Calculated properties

## the gas-phase ion-pair formation e⁻ + NiO(OH) → Ni(OH)⁺ + O⁻ + e⁻
CCSD(T)//ωB97X-D3(BJ) results
remark: not checked against measurements
thermochemical threshold energy at 0 K: 10.88 eV

## gas-phase DI channel e⁻ + CFBrI → 2e⁻ + CFBr⁺ + I
ωB97M-V//ωB97X-D3(BJ) results
remark: not checked against measurements
thermochemical threshold energy at 0 K: 11.01 eV

## electron-impact ion-pair formation from gas-phase WO₂(OH)₂ yielding WO₂(OH)⁺ and OH⁻
CCSD(T)//ωB97X-D3(BJ) results
remark: not checked against measurements
thermochemical threshold energy at 0 K: 12.37 eV

## dissociative electron capture by gaseous GaBr₂I to give GaBrI⁻ and atomic bromine
CCSD(T)//ωB97X-D3(BJ) results
remark: not checked against measurements
thermochemical threshold energy at 0 K: 0.29 eV